DFT results

According to DFT-r2SCAN, TaGa (Cmcm) has a Ta 5d partial density of states at the Fermi level per eV per Ta atom of 0.37, a Ga 4s partial density of states at the Fermi level per eV per Ga atom of 0.004 and a Ga 4p partial density of states at the Fermi level per eV per Ga atom of 0.040.

According to DFT-r2SCAN, ZrTa2NbB4 (Pmm2) has an unscreened Drude plasma frequency ħω_p of 3.89 eV, a minimum unscreened plasma energy over polarizations of 2.94 eV, a position of the lowest plasmon resonance of 21.80 eV, a solar absorptance αs (opaque) of 46 %, a visible transmittance T_vis at a film thickness of 10 nm of 26 % and a hyperbolic spectral bandwidth Δ(ħω) of 0.00 eV.

According to DFT-r2SCAN, LaRhH2 (P4/mmm) has a reflectance at a wavelength of 450 nm of 37 %, a reflectance at a wavelength of 550 nm of 39 %, a reflectance at a wavelength of 633 nm of 46 % and a reflectance at a wavelength of 650 nm of 46 %.

At the DFT-r2SCAN level, Ta5Ru6Pd (Immm) shows a DOS(EF) (with SOC) of 0.46 per eV per atom.

According to r2SCAN+U, Ba3Sc2NpO9 (P-3m1) has a mean atomic volume of 15 Å³/atom.

At the DFT-r2SCAN level, Sr2Pd2Cu (C2/c) shows a mean atomic volume of 23 Å³/atom.

According to r2SCAN+U+rVV10, NiIrCl6 (P-31c) has a mean atoms-in-molecules (AIM) basin volume for Ni of 9.9 Å³, a mean atoms-in-molecules (AIM) basin volume for Ir of 14.0 Å³ and a mean atoms-in-molecules (AIM) basin volume for Cl of 24.9 Å³.

According to DFT-r2SCAN, Zr8Co2Ni (C2/m) has a modulus of rigidity (G) of 36.8 GPa, a Young's modulus E of 99.3 GPa, a negative ratio of transverse to axial strain of 0.35, a calculated density of 7.02 g/cm³, a bulk modulus under hydrostatic loading of 109 GPa and a universal elastic anisotropy index of 0.26.

At the DFT-r2SCAN level, Tb4Ir7Ge6 (Im-3m) (remark: 4f levels left out) shows a calculated band gap of 0.0 eV.

According to DFT-r2SCAN, BaAgAuZn2 (Imm2) has a ratio of absorption cross-section to particle volume for a small sphere suspended in water at wavelengths of 400 to 700 nm of 26 μm²/μm³ and a ratio of absorption cross-section to particle volume for a small sphere suspended in water at wavelengths of 700 to 1350 nm of 4.3 μm²/μm³.

According to DFT-r2SCAN, VMnP (P-62m) has a mean atomic volume of 12 Å³/atom.

At the DFT-r2SCAN level, Sc3Zn7Ga2 (R-3m) shows a NN Zn–Zn separation of 2.55 Å, a Zn–Ga nearest-neighbor distance of 2.59 Å, a Sc–Zn nearest-neighbor distance of 2.98 Å and a Sc–Ga nearest-neighbor distance of 3.02 Å.

According to DFT-r2SCAN, MoCuP2 (P63/mmc) has an imaginary part of the interband dielectric function at 0.5 eV of 14, an imaginary part of the interband dielectric function at 0.75 eV of 16, an imaginary part of the interband dielectric function at 1 eV of 24, an imaginary part of the interband dielectric function at 1.25 eV of 25, an imaginary part of the interband dielectric function at 1.5 eV of 17 and an imaginary part of the interband dielectric function at 2 eV of 15.

According to DFT-r2SCAN, Cs2Co3(N3)8 (P21/c) has a mean atoms-in-molecules (AIM) basin volume for Cs of 37.0 Å³, a mean atoms-in-molecules (AIM) basin volume for Co of 9.4 Å³ and a mean atoms-in-molecules (AIM) basin volume for N of 14.0 Å³.

At the DFT-r2SCAN level, SrCu3Si (P4/nmm) shows an unscreened Drude plasma frequency ħω_p of 5.29 eV, a minimum unscreened plasma energy over polarizations of 4.72 eV, a position of the lowest plasmon resonance of 12.00 eV, a −ε′/ε″ (633 nm) of 0.40, a solar absorptance αs (opaque) of 39 % and a visible transmittance T_vis at a film thickness of 10 nm of 32 %.

According to DFT-r2SCAN, Y6P3Se2S (C2/m) has a mean energy of the filled sulfur 3p states measured from the Fermi level of -5.01 eV.

According to DFT-r2SCAN, Na2YScO4 (P2/m) has a ΔEf of -3.1 eV per atom.

According to DFT-r2SCAN, Hg (Cmmm) has a ΔEf of 0.0 eV per atom.

According to r2SCAN+rVV10, K3La3PaS8 (R-3m) has a Pa–S nearest-neighbor distance of 2.75 Å, a La–S nearest-neighbor distance of 2.89 Å and a K–S nearest-neighbor distance of 3.23 Å.

According to DFT-r2SCAN, CaPdZnSi2 (I-4m2) has a density of states at the Fermi energy of 0.27 per eV per atom.

According to r2SCAN+rVV10, K2HfBr6 (potassium hexabromohafnate) (Fm-3m) has a CBM effective mass of 1.60 m0.

At the DFT-r2SCAN level, Y3Ni2Al6 (Im-3m) shows a mean atoms-in-molecules (AIM) basin volume for Y of 17.3 Å³, a mean atoms-in-molecules (AIM) basin volume for Ni of 25.7 Å³ and a mean atoms-in-molecules (AIM) basin volume for Al of 15.7 Å³.

According to DFT-r2SCAN, WRu5 (Amm2) has a W 5d partial density of states at the Fermi level per eV per W atom of 0.68 and a Ru 4d partial density of states at the Fermi level per eV per Ru atom of 0.81.

According to DFT-r2SCAN, Sc2Al3Si2 (C2/m) has an electric field gradient Vzz at Sc of -1.60 ×10²¹ V/m², a η of the EFG at Sc of 0.28, a magnitude of the Sc quadrupole coupling constant of 8.53 MHz, a highest pure quadrupole resonance frequency of scandium of 1.81 MHz, an electric field gradient Vzz at Si of 1.45 ×10²¹ V/m² and a η of the EFG at Si of 0.46.